Simulation summary

HSE06 hybrid DFT run on tetragonal strontium titanate, Y_Sr, sublattice concentration 1/8 (remark: doubtful) finished: net spin magnetization integrated over the cell = 0.500 μB, maximum local spin moment = 0.054 μB
r²SCAN+rVV10 run on ZnNiRh4 [C2/m], (010)-oriented surface, 15.7 Å slab finished: γ_surf = 2.99 J m-2
DFT (PBEsol) run on CrPd6In [P4/mmm], neutral Pd-on-In antisite, 32-atom cell finished: average outward displacement of the defect's nearest neighbors = -0.018 Å, maximum atomic displacement in the host lattice = 0.025 Å
HSE06 hybrid DFT run on ScPdNiGa [F-43m], neutral Sc-on-Pd antisite, 32-atom cell, from the pure elements (remark: doubtful: it includes the strain energy of another functional's geometry) finished: formation energy E_f = 2.13 eV